First-principles data

| Compound | Symmetry | Theory | Formation energy from the elements [eV/atom] |
|---|---|---|---|
| V$_4$Ni$_2$Rh$_3$ intermetallic | C2/m, monoclinic | DFT-r2SCAN | -0.3 |
| sodium cadmium hafnium oxide Na$_2$CdHfO$_4$ | P2/m, monoclinic | DFT-r2SCAN | -2.4 |